Computed values

compound; case; functional; remark; mixing enthalpy ΔH_mix with respect to PtS2 and PtSe2 in the same 2D structure [meV atom⁻¹]
Pt2SeS3; 2D slab; GFN1-xTB (tight binding); doubtful: the cell and its end members may not have kept one structure; -2.764
Pt2Se3S; 2D slab; PW91; doubtful: it includes the strain energy of another functional's geometry; 6.694
PtSeS; 2D slab; PW91; doubtful: it includes the strain energy of another functional's geometry; 3.301